{"formula": "Rh3Ga", "sg": "Fmmm", "xc": "DFT-HSE06", "calculated E_gap [eV]": 0.00}
{"formula": "CdCs2S2", "sg": "Ibam", "xc": "DFT-r2SCAN", "atomic volume [Å3/atom]": 35.3}
{"formula": "PtTiSi", "sg": "F-43m", "case": "pressure: 2 GPa", "xc": "DFT-PBEsol", "atomic volume [Å3/atom]": 16.4}
{"formula": "silver tetracyanoborate", "sg": "P-43m", "case": "+2.25% strain along [111], no Poisson relaxation", "xc": "DFT-PBEsol", "remark": "without LO-TO splitting", "highest phonon wavenumber at q = 0 (without LO–TO splitting) [cm⁻¹]": 2261}